Computed values

Compound & Space group & Theory & Remark & Excess enthalpy over a mechanical mixture of I4/mmm SrAg$_{2}$Te$_{2}$ and I4/mmm SrAg$_{2}$S$_{2}$ [meV/atom] \\
\hline
Sr$_{2}$Ag$_{4}$Te$_{3}$S & Amm2, #38 & HSE06 & doubtful: the cell and its end members may not have kept one structure & 23.45 \\
Sr$_{2}$Ag$_{4}$TeS$_{3}$ & Amm2, #38 & r2SCAN & doubtful: the cell and its end members may not have kept one structure & 25.03 \\